DFT results

According to PBE, AuSbS<sub>2</sub> (C2/m) (2 GPa) has a volume of 21.1 Å³/atom.

According to PET-OMat-S (machine-learned potential), PdNi<sub>6</sub>Cu<sub>2</sub>Sn<sub>3</sub> (P-3m1) ((0001) in-plane biaxial strain of -4.5%) has a volume of 13.0 Å³/atom.